Task: estimate the SevenNet-l3i5 (machine-learned potential) result for a neutral Pt-on-Cr antisite in Cr2FePt9 (space group P4/mmm) (48-atom cell, from the pure elements).
Answer: E_f 1.4 eV

Task: estimate the r2SCAN result for neutral Pt_Cu in Mg₄PtCu (space group I422) (vs. pure elements, 48 atoms/cell).
Answer: E_f -1.8 eV

Q: What does r2SCAN give for neutral Vac_Se (next to 2 Cr and 1 Hf) in Cr₃GaHfSe₈ (space group R3m) (vs. pure elements, 26 atoms/cell)?
A: The E_f is 2.9 eV.

Task: estimate the r2SCAN result for neutral Liᵢ in TaMo₂Si₂C₅ (space group P3m1) (vs. pure elements, 40 atoms/cell).
Answer: E_f 0.0 eV

Q: What does rev-vdW-DF2 give for neutral Nᵢ in CaPdIn₅ (space group P4/mmm) (vs. pure elements, 28 atoms/cell) (remark: doubtful: it includes the strain energy of another functional's geometry)?
A: The E_f is 0.5 eV.

Q: What does HSE06 give for neutral Crᵢ in TlCrOsO₆ (space group P312) (vs. pure elements, 27 atoms/cell) (remark: doubtful: it includes the strain energy of another functional's geometry)?
A: The E_f is -5.9 eV.

Task: estimate the PBEsol result for neutral Vac_Ge in Ti₃TaGe₂Si₆ (space group C222) (vs. pure elements, 24 atoms/cell).
Answer: E_f 2.4 eV

Q: What does PBEsol give for neutral Vac_Sr in SrCuSi₃ (space group I4mm) (vs. pure elements, 25 atoms/cell) (remark: doubtful)?
A: The E_f is 3.2 eV.

Q: What does BEEF-vdW give for neutral Vac_Au (4-fold site) in SrAu₂Ga₂ (space group P4/nmm) (vs. pure elements, 30 atoms/cell) (remark: doubtful: it includes the strain energy of another functional's geometry)?
A: The E_f is 0.8 eV.

Q: What does PET-MAD-S 1.6 (machine-learned potential) give for neutral Al_Mg in Mg₃Y₃PdCuAl (space group P3) (vs. pure elements, 27 atoms/cell)?
A: The E_f is -0.6 eV.

Task: estimate the SevenNet-0 (machine-learned potential) result for neutral Vac_K in potassium tetrafluorobromate (space group I4/mcm) (vs. pure elements, 24 atoms/cell) (remark: doubtful: it relaxed to a cell whose proportions differ from the given one's by over 8%).
Answer: E_f 5.2 eV

Task: estimate the HSE06 result for neutral Ge_Si (site 7 of 7) in Ti₃WGeSi₇ (space group P2) (vs. pure elements, 36 atoms/cell) (remark: doubtful: it includes the strain energy of another functional's geometry).
Answer: E_f 0.5 eV

Task: estimate the AM05 result for a neutral Zn vacancy (site 5 of 6) in ScNi2Zn10 (space group P-1) (26-atom cell, from the pure elements) (remark: doubtful: it includes the strain energy of another functional's geometry).
Answer: E_f 1.4 eV

Q: What does r2SCAN give for a neutral O interstitial in InGaAsSb (space group P2221) (32-atom cell, from the pure elements)?
A: The E_f is -1.4 eV.

Q: What does MACE-MPA-0 (machine-learned potential) give for neutral Au_Mg in MgScAu₄Zn₂ (space group R3̄m) (vs. pure elements, 32 atoms/cell)?
A: The E_f is 1.3 eV.

Q: What does PET-OMat-S (machine-learned potential) give for neutral Vac_C (site 4 of 4) in ordered Si₀.₂₅Ge₀.₇₅C (space group Cm) (vs. pure elements, 32 atoms/cell)?
A: The E_f is 2.2 eV.

Q: What does LDA give for neutral Va_Nb (8-fold site) in Nb₈V (space group I4/mmm) (V-rich case, periodic cell with 27 atoms) (remark: doubtful: it includes the strain energy of another functional's geometry)?
A: The E_f is 3.3 eV.

Q: What does r2SCAN give for a neutral Zr vacancy in ZrMnPt2 (space group P4/mmm) (32-atom cell, from the pure elements)?
A: The E_f is 2.0 eV.

Task: estimate the r2SCAN result for neutral Va_S (site 4 of 4) in CsVP₂S₇ (space group C2) (vs. pure elements, 33 atoms/cell).
Answer: E_f 1.4 eV

Q: What does PBEsol give for neutral Cᵢ in Hf₄C₃O (space group Cmmm) (vs. pure elements, 32 atoms/cell)?
A: The E_f is 4.0 eV.

Task: estimate the PBEsol result for neutral Ga_Al (site 5 of 5) in GaAl₅P₂As₄ (space group P3m1) (vs. pure elements, 48 atoms/cell).
Answer: E_f 0.3 eV

Q: What does LDA give for neutral Vac_O (site 2 of 4) in Mg₆CdZnO₈ (space group C2/m) (vs. pure elements, 32 atoms/cell) (remark: doubtful: it includes the strain energy of another functional's geometry)?
A: The E_f is 4.8 eV.

Task: estimate the vdW-DF-cx result for neutral Si_Sn (site 3 of 5) in Si₇Ge₂Sn₅ (space group P1) (vs. pure elements, 42 atoms/cell) (remark: doubtful: it includes the strain energy of another functional's geometry).
Answer: E_f 0.0 eV

Q: What does BLYP give for neutral Zrᵢ in SnZr₂MoS₈ (space group C2/m) (vs. pure elements, 24 atoms/cell)?
A: The E_f is -3.0 eV.